LDA gives anatase TiO2 with 1 Hf for Ti in 8 formula units ((101) film at -2% biaxial strain, space group Cm) (remark: not checked against measurements) a ΔE_strain relative to the unstrained structure of 22.8 meV per formula unit and an average in-plane stress (tensile positive) of -5.2 GPa.
LDA gives a (001)-oriented rock-salt MgO/BeO superlattice (4 and 2 cation planes in turn, stress-free, space group Pmn21) (remark: not checked against measurements; the rock-salt cell is probably only metastable) a calculated bandgap of 4.6 eV.
ωB97M-V//ωB97X-D3(BJ) gives gas-phase cleavage of the parent ion MoF₂Cl⁺ into the fragment ion MoF₂⁺ and atomic Cl (remark: not checked against measurements) a dissociation energy D_0 of 3.56 eV.
B2GP-PLYP-D3(BJ)//ωB97X-D3(BJ) gives the electron-impact fragmentation of Co(SiH₃)(CO) gas into the positive ion Co(CO)⁺ and the negative ion SiH₃⁻ (remark: not checked against measurements) a thermochemical threshold E_th(0 K) of 8.32 eV.
r²SCAN gives HfO₂:La (6.25 cat%) in the monoclinic P21/c phase with compensating V_O on 1.56% of sites (clamped to the polar phase's (001) plane at +3% biaxial strain, in its own lowest orientation, one quasi-random Hf30La2O63 cell) (remark: not checked against measurements) a pseudocubic lattice parameter, shortest axis of 5.119 Å, a length of the middle pseudocubic axis of 5.208 Å and a maximum pseudocubic lattice parameter of 5.439 Å.
HSE06 on r2SCAN geometries predicts that an H atom (of a hydroxyl; nearest O at 0.973 and 1.96 Å; its O has Zn at 2.05 Å (which has 3 O), In at 2.14 Å (5 O)) at interstitial H (charge -1; as a hydroxyl; nearest metals Zn at 2.6 Å, In at 2.8 Å, Ga at 2.9 Å, Ga at 2.9 Å and In at 3.1 Å) in a-InGaZnO₄ (low density, 5.53 g/cc) (remark: such values missed their lab check, which had only other elements; a learned potential made the glass; it may ionize in a larger cell; metals trap two of the electrons, and in HSE06 such forms are almost never as stable as charge +1) has a ²H quadrupolar coupling constant (C_Q) of 0.271 MHz and a η_Q of 0.04.
RPBE on r2SCAN+rVV10 geometries gives one Pd atom on free-standing graphene with a trivacancy (remark: the same calculation in r2SCAN+rVV10 missed its lab check) a binding strength at the deepest site, measured from the isolated atom (positive if bound) of 4.40 eV and a relative energy of the deepest site (zero: adatom on pristine sheet) of -3.75 eV.
PBE0-D3(BJ)//ωB97X-D3(BJ) gives the dissociation of C₂HCl₃ into CHClCCl and Cl in the gas phase (parent molecule: trichloroethylene) (remark: not checked against measurements) a ΔE_diss(0 K) of 3.78 eV.
r²SCAN predicts that an In atom (with a share of the trapped electrons; neighbours O at 2.13, 2.17 and 2.18 Å; nearest metal In at 2.87 Å; 2.81 Å from the defect) at interstitial H (charge -1; as a hydroxyl; nearest metals Zn at 2.5 Å, Ga at 2.5 Å, In at 2.7 Å, In at 2.8 Å and Ga at 3.0 Å) in amorphous 3:2:1 indium-gallium-zinc oxide (remark: a learned potential made the glass; metals trap two of the electrons, and in HSE06 such forms are almost never as stable as charge +1) has a s-electron gain inside the atomic sphere vs. the same atom with no defect of 0.18.
optB88-vdW//rev-vdW-DF2 predicts that the reaction Rh(acac)3(g) + 7/2 CH3CH(CH3)OH(g) → Rh(s) + Hacac(g) + 7/2 CH3C(CH3)O(g) + 4 CH3CHO(g) + C2H4(g) (Hacac: acetylacetone (enol), acac: acetylacetonate) (remark: this method missed its lab check, putting depositions too far uphill) has a ΔE_elec of reaction of 3.78 eV, a ΔG at 200 °C with each gas at 1 bar of -1.41 eV, a ΔG at 300 °C with each gas at 1 bar of -2.35 eV and a ΔG at 400 °C with each gas at 1 bar of -3.29 eV.
CCSD(T)//ωB97X-D3(BJ) gives the gas-phase DEA reaction IrBr(CO)₂ + e⁻ → Ir(CO)₂⁻ + Br (remark: not checked against measurements) a thermochemical threshold E_th(0 K) of 1.26 eV.
GGA-PBEsol predicts that Y-doped monoclinic HfO₂ (P21/c) with 6.25% of cation sites doped, charge-compensating O vacancies on 1.56% of O sites and uncompensated O vacancies on a further 1.56% (stress-free, one quasi-random Hf30Y2O62 cell) (remark: not checked against measurements) has a mean static dielectric constant at fixed strain of 18.4, an average high-frequency dielectric constant ε_∞ of 5.12, a lowest eigenvalue of the clamped static dielectric tensor of 15.4, a second-largest principal static permittivity at constant strain of 19.1 and a highest principal static relative permittivity at constant strain of 20.8.
HSE predicts that nitrogen vacancy near the SiO₂/GaN(11̄00) interface (0.6 Å into the GaN from interface 2, at a site bonded to 3 Ga + 1 Si) (remark: one site in one model; a metastable level; the defect moves or rebonds away from this site; includes a wider rearrangement of the stack; not converged with the cell's size; this method missed its lab check; includes rebonding) has a Franck–Condon (vertical) charge transition level, +2 → +1, above the GaN valence band edge of 3.14 eV, a lattice relaxation energy following the vertical +2 → +1 transition of 2.12 eV and a ΔQ between the relaxed geometries of charge states +2 and +1 of 17.5 amu^½ Å.
TASK gives V_O near the a-SiO₂/a-InGaZnO₄ interface, model 2 (4.4 Å into the amorphous SiO2 from interface 2, at a site bonded to 2 Si) (remark: one site in one model; the same calculation in HSE06 missed its lab check) an effective electron correlation energy, U_eff, of the defect in charge state +1 of -2.00 eV.
PBE0-D3(BJ)/SMD//B3LYP-D4 gives the aqueous reaction CH3C(O)OOH + SiH(GeH3)3 → CH3COOH + SiH(GeH3)2(OGeH3) (undissociated molecules at 1 mol/L in pure water, no explicit solvent) (remark: checked against only a few measurements) a reaction Gibbs energy Δ_rG at 25 °C of -387.6 kJ/mol.
ωB97X-D3(BJ) predicts that gaseous IrCl3(NH2)⁻ (triplet, anion of: amidotrichloroiridium) (remark: a ground state's spin is unsure) has a zero-point energy E_ZP of 0.808 eV, an ω_min (harmonic) of 61 cm⁻¹ and a highest vibrational frequency in the harmonic approximation of 3683 cm⁻¹.
r²SCAN gives the chlorine interstitial (Clᵢ) in CuAl (space group #12) (cell with β = 125°) (remark: a host atom left its site as it relaxed) a point-defect relaxation volume from a 240-site supercell calculation of 21.5 Å³ and a d_min(defect–Al) of 2.28 Å.
BEEF-vdW on rev-vdW-DF2 geometries predicts that an ordered monolayer of the phosphonic acid C8H19O3P (R-PO(OH)2 → RPO3* + H2, R = octyl) on bare TiN(100) (3.74 molecules per nm², 1 per cell) (remark: not checked against measurements) has a grafting energy per molecule from the vapour onto the ungrafted surface (favourable when negative) of -2.83 eV and a work function of the surface without the monolayer of 3.15 eV.
RPBE//r2SCAN+rVV10 predicts that hydroxylated monoclinic HfO2(001), with 7.6 bridging OH per nm², after adsorbing 7.6 HCl per nm² (1.05 nm² cell) has a ΔV_vac relative to the unmodified surface, referenced to the bulk-like potential in the slab interior of 1.37 eV.
HSE predicts that V_O near the m-ZrO₂(001)/a-SiO₂ interface (5.9 Å into the monoclinic ZrO2 from interface 1, at a site bonded to 3 Zr) (remark: one site in one model; one charge is only metastable; this method missed its lab check) has a height of the -1/-2 charge-state transition level above the valence band maximum of monoclinic ZrO₂ of 5.26 eV, a depth of the -1/-2 charge transition level (CTL) below the CB edge of monoclinic ZrO₂ of -0.06 eV, a (-1/-2) charge transition level above the VBM of amorphous SiO₂ of 5.82 eV and a separation between the amorphous SiO₂ conduction-band edge and the -1/-2 trap level, E_C − E_t of 1.65 eV.
RPBE ΔSCF on r2SCAN+rVV10 geometries gives a C atom (in CH3; bonded to 3 H, and to Si of the surface) of reacted AlHMe2 (split into CH4Al (on Ni and Si) and CH3 (on Si)) on pristine (010) facet of Pnma NiSi (smallest lattice constant b) (coverage 0.89 per nm²) (remark: its lab check passed, but had no case like this; the thin slab distorts; the surface is metastable, as it has a lower form; other products may be lower) a binding energy of the C 1s photoemission line (zero at the Fermi level, calibrated using one measured line) of 283.55 eV.
PBE0-D3(BJ)//ωB97X-D3(BJ) predicts that the dissociation of RuOCl₄ into RuCl₄ and O in the gas phase (remark: not checked against measurements; a ground state's spin is unsure) has a ΔE_diss(0 K) of 3.08 eV.
r2SCAN+rVV10 on r2SCAN geometries predicts that an isolated Zn atom dissolved in a-SiO₂ (OH:Si = 1:6) (mean over cells' lowest sites) (remark: not checked against measurements; the glass is a bond-switching model) has a (+2/0) level relative to the valence band maximum of 2.45 eV.
HSE predicts that platinum diffusing interstitially in ordered Hf₀.₅Zr₀.₅O₂ (space group #7) (an ordered alloy, path: the lowest for long-range travel along one line, charge 0) (remark: not checked against measurements) has a migration barrier E_m of 0.81 eV.